Computed values

CdZnF4, sheet by PBE+U => theoretical band gap 4.36 eV
SnO2 in P42/nmc by AM05 (remark: doubtful: the cell is unstable against strain in DFT) => elastic stiffness constant C11 259.9 GPa, elastic stiffness constant C12 237.8 GPa, elastic stiffness constant C13 76.22 GPa, elastic stiffness constant C33 212.6 GPa, elastic stiffness constant C44 -7.15 GPa
Ta5Ge3 in P63/mcm by PET-OMat-S (machine-learned potential) => heat of formation -0.28 eV atom⁻¹
In₂GaAl₂Sb₅ in Cm by GGA-PBEsol => mean distance d_avg of the 4 nearest atoms from the Sb site 2.727 Å
Hf₂ZrVO₈ in Cmmm, -3.6% (001) biaxial strain by GGA-PBEsol => density of states N(E) averaged over approximately EF ± 0.4 eV 0.291 states/eV per atom, spin polarisation in the vicinity of the Fermi level 96.45 %, maximum spin magnetic moment on a single atom 0.970 μB, strain energy 35.64 meV atom⁻¹, mean biaxial stress (tension positive) -13.64 GPa
PtPdNi₂Si₄ in Pm by GGA-PBE => heat of formation -0.51 eV atom⁻¹
NbO₂ in I4₁/amd, with the lattice vectors of TiO₂ by GGA-PBE => theoretical band gap 0.00 eV; vs measured: unstrained NbO2 (I41/a): band gap 0.88 eV
PbSiP₂ in P3m1 by HSEsol => theoretical Eg^dir 1.592 eV
Si₂CO₆ in C2, under 10 GPa pressure by HSE06@PBE => theoretical Eg^dir 9.009 eV
MgCd2Se3 in I-4m2 by GGA-PBEsol => theoretical band gap 0.95 eV
La₂Ag₃Cu₃Al₄ in Amm2, uniaxial strain ∥ [010]: +0.8% by GGA-PBE => average volume per atom 19.0 Å3/atom
Pb2ScTaO6 in P4/mmm, at 2 GPa by r²SCAN => relative volume change -1.115 %